Computed values

* ScInO3(0001) (R-3, #148), 4.8 Å film: DFT (PBEsol) EA 3.23 eV
* Si2AsP, 2D sheet: DFT (PBE) (remark: doubtful) EA 3.93 eV
* SnGeO4(100) (Cmmm, #65), 12.9 Å film: HSE06@PBE EA 7.00 eV
* Ruddlesden-Popper barium orthostannate(001) (I4/mmm, #139), 19.8 Å film: DFT-LDA EA 1.37 eV
* Cs3BrI2(100) (Cmmm, #65), 6.3 Å film: DFT (PBEsol) EA 1.46 eV
* antifluorite lithium oxide(111), 13.2 Å film: MS2 EA 0.84 eV
* CsBrF(110) (I4/mmm, #139), 9.1 Å film: DFT-LDA EA 3.37 eV
* CaCd2P2(11-20) (P-3m1, #164), 8.5 Å film: DFT (PBEsol) EA 3.62 eV
* gallium selenide, 2D sheet: DFT (PBEsol) EA 3.65 eV
* SnSiO4(100) (P-421m, #113), 4.5 Å film: DFT (PBEsol) EA 5.37 eV
* zirconium dioxide, film, in (001) orientation,, about 8 Å thick, with Ge for the outermost Zr: DFT (PBE) EA 4.47 eV
* potassium chloride, film, in (110) orientation,, about 11 Å thick, with Na for the outermost K: r2SCAN meta-GGA EA 1.93 eV